Computed values

r²SCAN+rVV10 with HSE06 band edges predicts that La_{Ca} in Ca5Bi3F in I4/mcm, tetragonal (4c site (0, 0, 0), most favorable growth conditions for this defect) has a formation energy in the +1 charge state with the Fermi level at the valence band maximum of 0.01 eV and a formation energy in the 0 charge state with the Fermi level at the valence band maximum of 0.42 eV. r²SCAN with HSE06 band edges gives v_{Ti} in Ti2O(PO4)2 in P-1, triclinic (2i site at (0.14, 0.38, 0.31), under the growth conditions most favorable for the defect) a formation energy in the +2 charge state with the Fermi level at the valence band maximum of 2.44 eV, a formation energy in the +1 charge state with the Fermi level at the valence band maximum of 3.60 eV, a formation energy in the -1 charge state with the Fermi level at the valence band maximum of 8.36 eV, a formation energy in the -2 charge state with the Fermi level at the valence band maximum of 10.94 eV, a formation energy in the -3 charge state with the Fermi level at the valence band maximum of 14.23 eV and a formation energy in the -4 charge state with the Fermi level at the valence band maximum of 17.73 eV.